[r²SCAN] ZnPt2Sc (Pmmn): lightness in the CIE L*a*b* color space = 80, CIE 1976 a* coordinate = 2, b* = 9, chroma in the CIE L*a*b* colour space = 10
[r2SCAN+rVV10] Ba2La3Se6 (C2/m): lightness in the CIE L*a*b* color space = 46, CIE 1976 a* coordinate = 0.00, b* = -11, chroma in the CIE L*a*b* colour space = 11
[r²SCAN] CaY2CBi (P4/mmm): lightness in the CIE L*a*b* color space = 63, CIE 1976 a* coordinate = 2, b* = -6, chroma in the CIE L*a*b* colour space = 6
[r²SCAN] TaSnS2 (P63/mmc): lightness in the CIE L*a*b* color space = 70, CIE 1976 a* coordinate = 7, b* = 6, chroma in the CIE L*a*b* colour space = 9
[r2SCAN+rVV10] ZrGdSb (I4/mmm): lightness in the CIE L*a*b* color space = 71, CIE 1976 a* coordinate = 1, b* = 1, chroma in the CIE L*a*b* colour space = 2
[r²SCAN] Sc2GeP (R-3m): lightness in the CIE L*a*b* color space = 73, CIE 1976 a* coordinate = 6, b* = 4, chroma in the CIE L*a*b* colour space = 7
[r²SCAN] Au5Mg (C2/m): lightness in the CIE L*a*b* color space = 88, CIE 1976 a* coordinate = 3, b* = 25, chroma in the CIE L*a*b* colour space = 25
[r²SCAN] ZnAgBa (P63/mmc): lightness in the CIE L*a*b* color space = 85, CIE 1976 a* coordinate = 1, b* = 4, chroma in the CIE L*a*b* colour space = 4